Computed values

With DD-RSH-CAM, we obtain for P on O's site in alpha-Al2O3 (R-3c) a minimum P–O interatomic distance in charge state +3 of 1.64 angstrom, a Δr(P) from the lattice site, q = +3 of 1.35 angstrom, a minimum P–O interatomic distance in charge state +1 of 1.79 angstrom, a Δr(P) from the lattice site, q = +1 of 0.40 angstrom, a minimum P–Al interatomic distance in charge state 0 of 2.11 angstrom and a Δr(P) from the lattice site, q = 0 of 0.19 angstrom.

With DD-RSH-CAM, we obtain for a P-on-Al substitution in YAG (yttrium aluminum garnet) (Ia3̄d, cubic) (24d site, 4-fold O coordination, mean distance 1.77 Å) a minimum P–O interatomic distance in charge state +2 of 1.53 angstrom, a Δr(P) from the lattice site, q = +2 of 0.00 angstrom, a minimum P–O interatomic distance in charge state 0 of 1.57 angstrom and a Δr(P) from the lattice site, q = 0 of 1.07 angstrom.

Calculations on a P-on-Sc substitution in cubic scandia (8a site, CN = 6 (O), d_avg = 2.12 Å) with DD-RSH-CAM yield a minimum P–O interatomic distance in charge state +2 of 1.75 angstrom, a Δr(P) from the lattice site, q = +2 of 0.00 angstrom, a minimum P–O interatomic distance in charge state 0 of 1.64 angstrom and a Δr(P) from the lattice site, q = 0 of 0.50 angstrom.

With DD-RSH-CAM, we obtain for the P interstitial in monoclinic zirconium dioxide (P2₁/c, monoclinic) a minimum P–O interatomic distance in charge state +5 of 1.52 angstrom, a minimum P–O interatomic distance in charge state +3 of 1.57 angstrom, a minimum P–O interatomic distance in charge state +1 of 1.66 angstrom, a minimum P–O interatomic distance in charge state -1 of 1.71 angstrom and a minimum P–Zr interatomic distance in charge state -3 of 2.47 angstrom.